First-principles data

Q: What does r²SCAN+rVV10 give for Bi2TeS5 [Pmmn]?
A: The theoretical density is 5.39 g cm⁻³, the signed distance to the hull of all other phases (positive above) is 87 meV/atom and the cohesive energy is 3.07 eV atom⁻¹.

Task: estimate the r²SCAN+rVV10 result for Al11O15N [P1].
Answer: theoretical density 3.71 g cm⁻³, signed distance to the hull of all other phases (positive above) 60 meV/atom and cohesive energy 6.47 eV atom⁻¹

Task: estimate the r2SCAN result for ZrAu3 [Pmmn].
Answer: theoretical density 15.51 g cm⁻³, signed distance to the hull of all other phases (positive above) -19 meV/atom, cohesive energy 4.54 eV atom⁻¹ and total DOS at the Fermi energy 0.49 per eV per atom

Task: estimate the r2SCAN result for SrCu4Ga2 [#139].
Answer: theoretical density 7.28 g cm⁻³, signed distance to the hull of all other phases (positive above) 147 meV/atom, cohesive energy 3.40 eV atom⁻¹ and total DOS at the Fermi energy 0.36 per eV per atom

Task: estimate the r2SCAN result for Fe64CoSi63 [Pm-3m].
Answer: theoretical density 6.92 g cm⁻³, signed distance to the hull of all other phases (positive above) 14 meV/atom, cohesive energy 4.93 eV atom⁻¹ and total DOS at the Fermi energy 0.09 per eV per atom

Q: What does r²SCAN+rVV10 give for Pb31CoSe32 [#123]?
A: The theoretical density is 8.18 g cm⁻³, the signed distance to the hull of all other phases (positive above) is 23 meV/atom, the cohesive energy is 3.57 eV atom⁻¹ and the total DOS at the Fermi energy is 0.00 per eV per atom.

Task: estimate the r²SCAN+rVV10 result for AgCuSnTe3 [#9].
Answer: theoretical density 6.12 g cm⁻³, signed distance to the hull of all other phases (positive above) 30 meV/atom and cohesive energy 3.18 eV atom⁻¹

Task: estimate the r2SCAN result for MnFe5Al6 [#12].
Answer: theoretical density 5.43 g cm⁻³, signed distance to the hull of all other phases (positive above) 64 meV/atom, cohesive energy 4.21 eV atom⁻¹ and total DOS at the Fermi energy 0.47 per eV per atom

Task: estimate the r2SCAN result for La2Ni4ZnSi3 [P-4m2].
Answer: theoretical density 6.75 g cm⁻³, signed distance to the hull of all other phases (positive above) 6 meV/atom, cohesive energy 4.88 eV atom⁻¹ and total DOS at the Fermi energy 0.55 per eV per atom

Task: estimate the r²SCAN+rVV10 result for Sc2SiTe [#141].
Answer: theoretical density 4.44 g cm⁻³, signed distance to the hull of all other phases (positive above) 104 meV/atom, cohesive energy 4.97 eV atom⁻¹ and total DOS at the Fermi energy 0.16 per eV per atom

Q: What does r2SCAN give for CuRuO4 [#109]?
A: The theoretical density is 6.28 g cm⁻³, the signed distance to the hull of all other phases (positive above) is 26 meV/atom, the cohesive energy is 4.45 eV atom⁻¹ and the total DOS at the Fermi energy is 0.40 per eV per atom.

Q: What does r2SCAN give for Mg2Pt6B [P4/mmm]?
A: The theoretical density is 15.33 g cm⁻³, the signed distance to the hull of all other phases (positive above) is 89 meV/atom, the cohesive energy is 5.47 eV atom⁻¹ and the total DOS at the Fermi energy is 0.45 per eV per atom.

Task: estimate the r²SCAN+rVV10 result for Ba3ZrO5 [#140].
Answer: theoretical density 5.86 g cm⁻³, signed distance to the hull of all other phases (positive above) 148 meV/atom and cohesive energy 6.15 eV atom⁻¹

Q: What does r²SCAN+D4 give for Si2S [Cmcm]?
A: The theoretical density is 2.29 g cm⁻³ and the signed distance to the hull of all other phases (positive above) is 102 meV/atom.

Experiment gives AgInS2 (chalcopyrite, I-42d) a density of 5 g/cm³ (X-ray).
Q: What does r²SCAN+rVV10 give for orthorhombic AgInS2?
A: The theoretical density is 4.91 g cm⁻³, the signed distance to the hull of all other phases (positive above) is -9 meV/atom and the cohesive energy is 3.55 eV atom⁻¹.

Q: What does r2SCAN give for Cu2As [P4/nmm]?
A: The theoretical density is 8.02 g cm⁻³, the signed distance to the hull of all other phases (positive above) is 10 meV/atom, the cohesive energy is 3.54 eV atom⁻¹ and the total DOS at the Fermi energy is 0.32 per eV per atom.

Q: What does r²SCAN+rVV10 give for RbSmS2 [#166]?
A: The theoretical density is 4.42 g cm⁻³ and the signed distance to the hull of all other phases (positive above) is -173 meV/atom.

Q: What does r²SCAN+rVV10 give for BaAg2Sb2 [P4/nmm]?
A: The theoretical density is 7.39 g cm⁻³, the signed distance to the hull of all other phases (positive above) is 6 meV/atom, the cohesive energy is 3.41 eV atom⁻¹ and the total DOS at the Fermi energy is 0.33 per eV per atom.

Task: estimate the r2SCAN result for Ca7HgTa32O88 [#149].
Answer: theoretical density 7.73 g cm⁻³, signed distance to the hull of all other phases (positive above) 1 meV/atom and cohesive energy 7.22 eV atom⁻¹

As measured, ScBO3 (R-3c) has a density of 3.45 g/cm³ (calcite type).
Task: estimate the r²SCAN+rVV10 result for calcite-type ScBO3 [R-3c].
Answer: theoretical density 3.47 g cm⁻³, signed distance to the hull of all other phases (positive above) -8 meV/atom and cohesive energy 7.13 eV atom⁻¹

Task: estimate the r²SCAN+rVV10 result for HgCTe [#63] (NM calculation).
Answer: theoretical density 7.76 g cm⁻³, cohesive energy 2.53 eV atom⁻¹ and total DOS at the Fermi energy 0.524 per eV per atom

Task: estimate the r²SCAN+rVV10 result for LaPtAu2 [#15].
Answer: theoretical density 14.20 g cm⁻³, signed distance to the hull of all other phases (positive above) 29 meV/atom, cohesive energy 5.32 eV atom⁻¹ and total DOS at the Fermi energy 0.34 per eV per atom

Task: estimate the optB88-vdW result for CoTaTe2 [#14].
Answer: theoretical density 8.90 g cm⁻³, signed distance to the hull of all other phases (positive above) 85 meV/atom and total DOS at the Fermi energy 0.47 per eV per atom

Q: What does r²SCAN+rVV10 give for InGa2Sb3 [#9]?
A: The theoretical density is 5.65 g cm⁻³, the signed distance to the hull of all other phases (positive above) is 7 meV/atom and the cohesive energy is 3.05 eV atom⁻¹.